Calculated properties

compound & symmetry & method & shear modulus of elasticity [GPa] & elastic modulus (E) [GPa] \\
\hline
CuReO4 & Fd-3m & r2SCAN+U & 11 & 32 \\